DFT results

* BiGaO3 (Pmc21, No. 26), (010) surface, 11.8 Å thick film: HISS ionization potential 6.36 eV
* La2MnPt9 (P4/mmm, No. 123), neutral Mn antisite on the Pt site (site 1 of 4), supercell of 24 atoms: DFT (PBEsol) density of states within about 0.4 eV of the Fermi energy 0.618 states/eV per atom, spin polarization near the Fermi level 20.79 %, total magnetization of the cell 13.11 μ_B, largest local spin magnetic moment μ_spin 3.811 μ_B
* YSc2N (R-3m, No. 166), neutral Y antisite on the Sc site, 36-atom supercell, referenced to the pure elements: DFT (r2SCAN) (remark: doubtful: it includes the strain energy of another functional's geometry) formation energy 0.42 eV
* spinel Mg2VO4, substitutional Ni on the vanadium site, 1 out of 4: DFT (r2SCAN) energy of substitution 4.36 eV